Q: What does PET-OMat-S (machine-learned potential) give for a 2D sheet of TiSn₂S₄Se₂ in C2/m (1 layer thick) (remark: doubtful: it includes the strain energy of another functional's geometry)?
A: The formation energy is -0.60 eV per atom.

Q: What does r2SCAN meta-GGA give for the β-Si₃N₄ (0001) surface (4.4-Å-thick slab)?
A: The ionization energy is 5.99 eV.